Computed values

We ran r2SCAN+U on the (101) surface of MnFeF5 (space group Pmma) and found that its ionization potential is 6.80 eV.
When the (10-10) surface of Li2O (space group P-62m) is calculated with r2SCAN meta-GGA, the ionization potential is 2.50 eV.
We ran r2SCAN+rVV10 on the (0001) surface of MnS2 (space group P-3m1) and found that its ionization potential is 5.97 eV.
We ran r2SCAN meta-GGA on the (1 0 -1) surface plane of Al$_{2}$GeO$_{5}$ (space group C2/c) and found that its ionization potential is 7.33 eV.